[optB86b-vdW] Ru4Ni(010) (Immm), d_slab = 3.7 Å: electron work function = 5.07 eV
[HSE06] Zn2Pt16Si9 (P1), widely separated impurity pair (remark: doubtful: it includes the strain energy of another functional's geometry): pair binding energy (negative = bound) = 0.655 eV